Computed values

r²SCAN+rVV10 gives wurtzite AlN with In on 16.7% of the cation sites ((0001) film at 0% biaxial strain, one quasi-random Al40In8N48 cell, lowest unconstrained path found for polarization reversal in 48 formula units) a volume per cation site at the transition state of 22.57 Å3, a lattice parameter ratio c/a of the transition-state structure of 1.633 and a computed bandgap (at the transition state) of 2.9 eV.
r²SCAN+rVV10 predicts that ZrO2 + 6.25 at.% Y (cation basis), orthorhombic Pbca, antipolar, with 1.56% of O sites empty to balance the dopant charge (polar-phase (111) in-plane lattice, ε∥ = +1%, this phase in its lowest-energy epitaxial orientation, single quasirandom Zr30Y2O63 supercell) has a volume per cation site of 34.44 Å3 and an average in-plane stress (positive = tensile, negative = compressive) of 3.9 GPa.
r²SCAN+rVV10 predicts that Hf0.5Zr0.5O2 + 3.12 at.% Co (cation basis), orthorhombic Pbca, antipolar, with 1.56% of O sites empty to balance the dopant charge (fully relaxed, single Zr16Hf15CoO63 SQS) has a volume per cation site of 33.27 Å3 and a total magnetic moment of the cell (spin only, ferromagnetic initialization) of 3 Bohr magnetons.
r²SCAN+rVV10 gives Pca2₁ Hf0.25Zr0.75O2 with 6.25% Ge on the cation sites (zero external stress, single Zr23Hf7Ge2O64 SQS cell, concerted ferroelectric switching by O migration across the cation layers via Pbcm) a volume per cation site at the transition state of 32.53 Å3 and a computed bandgap (at the transition state) of 4.1 eV.
r²SCAN+rVV10 predicts that tetragonal P42/nmc HfO2 with Ca substituting 3.12% of the cation sites and charge-compensating vacancies on 1.56% of the O sites (polar-phase (111) in-plane lattice, ε∥ = -3%, this phase in its lowest-energy epitaxial orientation, single quasirandom Hf31CaO63 supercell) (remark: the tetragonal cell is distorted, and is tetragonal only on average) has a volume per cation site of 33.94 Å3 and an average in-plane stress (positive = tensile, negative = compressive) of 1.4 GPa.
r²SCAN+rVV10 gives tetragonal P42/nmc HfO2 with Y substituting 6.25% of the cation sites and charge-compensating vacancies on 1.56% of the O sites (polar-phase (111) in-plane lattice, ε∥ = -2%, this phase in its lowest-energy epitaxial orientation, single quasirandom Hf30Y2O63 supercell) (remark: the tetragonal cell is distorted, and is tetragonal only on average) a volume per cation site of 33.43 Å3 and an average in-plane stress (positive = tensile, negative = compressive) of -1.4 GPa.
r²SCAN+rVV10 predicts that B-doped wurtzite AlN with B on 6.25% of cation sites (cell relaxed to zero stress, single Al45B3N48 SQS, lowest-energy polarization inversion path found with no imposed uniformity, 48 f.u.) has a volume per cation site at the transition state of 20.53 Å3, a lattice parameter ratio c/a of the transition-state structure of 1.620 and a computed bandgap (at the transition state) of 4.5 eV.
r²SCAN+rVV10 gives layered hexagonal (held flat) AlN with Si on 18.8% of the cation sites and compensating vacancies on 6.25% of the cation sites (stress-free, one quasi-random Al36Si9N48 cell) a volume per cation site of 18.87 Å3 and a unit-cell c/a ratio of 1.285.
r²SCAN+rVV10 predicts that wurtzite ZnO with Be on 25% of the cation sites ((0001) film at +3% biaxial strain, one quasi-random Zn36Be12O48 cell) has a volume per cation site of 21.18 Å3, a unit-cell c/a ratio of 1.519, a mean dimensionless internal parameter, u of 0.3935 and an average in-plane stress (positive = tensile, negative = compressive) of 7.3 GPa.
r²SCAN+rVV10 gives antipolar orthorhombic (Pbca) HfO2 with In on 6.25% of the cation sites and Ta on 6.25% of the cation sites (stress-free, one quasi-random Hf28In2Ta2O64 cell) a volume per cation site of 32.83 Å3.
r²SCAN+rVV10 predicts that Ga-doped wurtzite Al0.75Sc0.25N with Ga on 8.33% of cation sites ((0001) growth plane, +3% biaxial strain, disorder represented by a single quasi-random Al32Sc12Ga4N48 supercell) has a volume per cation site of 23.18 Å3, a unit-cell c/a ratio of 1.463, a mean dimensionless internal parameter, u of 0.4053 and an average in-plane stress (positive = tensile, negative = compressive) of 9.1 GPa.
r²SCAN+rVV10 predicts that aluminum and tantalum co-doped tetragonal-phase HfO2 (P42/nmc), at 6.25% and 6.25% of cation sites, respectively (polar-phase (001) in-plane lattice, ε∥ = -2%, this phase in its lowest-energy epitaxial orientation, single quasirandom Hf28Al2Ta2O64 supercell) (remark: the tetragonal cell is distorted, and is tetragonal only on average) has a volume per cation site of 32.74 Å3 and an average in-plane stress (positive = tensile, negative = compressive) of -4.5 GPa.
r²SCAN+rVV10 gives wurtzite AlN with 16.7% Zn and 8.33% V on the cation sublattice (fully relaxed, single Al36Zn8V4N48 SQS) a volume per cation site of 21.36 Å3, a unit-cell c/a ratio of 1.603 and a mean dimensionless internal parameter, u of 0.3801.
r²SCAN+rVV10 gives Si-doped t-HfO2 (P42/nmc, 6.25% Si on cation sites) (polar-phase (001) in-plane lattice, ε∥ = +2%, this phase in its lowest-energy epitaxial orientation, single quasirandom Hf30Si2O64 supercell) (remark: the tetragonal cell is distorted, and is tetragonal only on average) a volume per cation site of 33.96 Å3 and an average in-plane stress (positive = tensile, negative = compressive) of 4.9 GPa.
r²SCAN+rVV10 predicts that polar orthorhombic Hf0.5Zr0.5O2 (space group 29) with cation-site Mn at 6.25% and compensating O vacancies on 3.12% of the O sublattice (zero external stress, single Hf15Zr15Mn2O62 SQS cell, concerted ferroelectric switching by O migration across the cation layers via Pbcm) has a volume per cation site at the transition state of 32.93 Å3 and a computed bandgap (at the transition state) of 2.3 eV.
r²SCAN+rVV10 gives Y-doped wurtzite Al0.75Sc0.25N with Y on 8.33% of cation sites (0 GPa, one Al32Sc12Y4N48 quasirandom supercell, spatially uniform +P to −P switching through P6_3/mmc) a volume per cation site at the transition state of 22.49 Å3, a lattice parameter ratio c/a of the transition-state structure of 1.272 and a computed bandgap (at the transition state) of 2.0 eV.